First-principles data

optB88-vdW predicts that CdPbS2 in P4/mmm has an electronic DOS in a window of about ±0.4 eV centered on the Fermi energy of 0.155 states/eV per atom. r2SCAN-L gives A15 Cr an electronic DOS in a window of about ±0.4 eV centered on the Fermi energy of 0.813 states/eV per atom.